Calculated properties

1. CaGe2O5 (Pbam): r2SCAN energy of formation -2.29 eV per atom
2. VTeS (R$\bar{3}$m): r2SCAN+rVV10 energy of formation -0.76 eV per atom
3. Ti$_3$CN$_2$ (Immm): r2SCAN energy of formation -1.66 eV per atom
4. (Ga$_x$Gd$_{1-x}$)$_2$O$_3$ (x = 0.9165) (C2/m), statistically disordered mixed crystal: r2SCAN energy of formation -2.18 eV per atom
5. Mn$_x$Fe$_{1-x}$SiO$_3$ (x = 0.25) (P2$_1$/c), statistically disordered mixed crystal: r2SCAN+U energy of formation -2.53 eV per atom
6. Ba$_3$V$_{0.2}$Nb$_{1.8}$O$_8$ (R$\bar{3}$m), statistically disordered mixed crystal: r2SCAN energy of formation -3.16 eV per atom
7. Cu$_3$As$_{0.125}$Sb$_{0.875}$Se$_4$ (I$\bar{4}$2m), statistically disordered mixed crystal: r2SCAN energy of formation -0.23 eV per atom
8. Ni0.5Fe0.5CO3 (R-3c), random alloy: r2SCAN+U energy of formation -1.56 eV per atom